Simulation summary

| crystal | symmetry | case | functional | result |
|---|---|---|---|---|
| Li$_{2}$AlPTe | P4/mmm | - | DFT-r2SCAN | density of electronic states g(E) within roughly 0.2 eV on either side of the Fermi level 0.165 states/eV per atom |
| Cs$_{2}$Pt$_{3}$S$_{2}$Se$_{2}$ | Fmm2 | under uniaxial strain of -3% in the [100] direction | HSE06@PBE | calculated band gap 2.43 eV |
| Au$_{2}$CuInSn | P3m1 | (11$\bar{2}$0)-plane biaxial strain: -3% | CHGNet 0.3.0 (machine-learned potential) | strain energy -15.65 meV per atom; average in-plane stress (tensile positive) -0.847 GPa |
| TiTaSi$_{2}$ | Immm | (010) biaxial strain, ε$_{∥}$ = +3%, ε$_{⊥}$ = 0 | DFT-PBE | density of electronic states g(E) within roughly 0.2 eV on either side of the Fermi level 0.540 states/eV per atom; average Fermi velocity 5.184 10⁵ m/s; strain energy 34.15 meV per atom; average in-plane stress (tensile positive) 11.20 GPa |